Calculated properties

3C-SiC in F-43m, interstitial Au, charge +1 by hybrid DFT (HSE06) (remark: from a small supercell, whose images affect the defect strongly) => gold–carbon distance for the 2 closest carbon neighbors 2.05 Å, spring constant along the Au–C axis for each of the 2 nearest C atoms 14.6 eV/Å², shortest Au–Si interatomic distance 2.25 Å, k_stretch(Au–Si) for the nearest Si 11.9 eV/Å², d(Au–C) for the 3rd–4th nearest C atoms 2.37 Å, spring constant for stretching between gold and the 3rd to 4th closest carbon atoms 3.2 eV/Å²